Calculated properties

| Compound | Space group | System | Method | ΔE_f [eV] |
|---|---|---|---|---|
| ordered In0.5Ga0.5As0.5Sb0.5 | R3m, rhombohedral | neutral Sb_i defect, pure-element reservoirs, 28-atom supercell | DFT (PBE) | 1.92 |